compound; space group; system; method; substitution energy [eV]
ordered CdSn0.5Si0.5As2; #82; Ga incorporated on the Sn sublattice (GaSn), 1 in 4; r²SCAN; 0.14